In2Al3P3Sb2 (R3m, No. 160) by r2SCAN+rVV10+SOC (remark: doubtful: it includes the strain energy of another functional's geometry) -> formation energy per atom -0.35 eV per atom
TiAl5 (Cm) by r²SCAN -> formation energy per atom -0.18 eV per atom
ordered PbSe1.5S0.5 (Fmm2, No. 42) by r²SCAN -> formation energy per atom -0.41 eV per atom
Ba2SCl2 (P-3m1, No. 164) by DFT-LDA -> formation energy per atom -2.52 eV per atom
Ag2GaAlO4 (I-4, No. 82) by RPA@r2SCAN -> formation energy per atom -1.75 eV per atom
VSn3Se8 (P2/m, No. 10) by HSE06+D3(BJ) (remark: doubtful: it relaxed to a cell whose proportions differ from the given one's by over 8%) -> formation energy per atom -0.51 eV per atom
Na2LiOCl (P4/mmm) by DFT-LDA -> formation energy per atom -1.78 eV per atom
Ir4Ni (R-3m, No. 166) by HSE -> formation energy per atom 0.05 eV per atom